Computed values

| Compound | Symmetry | Case | Functional | Remark | Surface formation energy [J/m^2] |
|---|---|---|---|---|---|
| Sc4ZrN4 | I4/m | (101)-oriented surface, thickness t = 11.4 Å | HSE06 | doubtful: it includes the strain energy of another functional's geometry | 1.92 |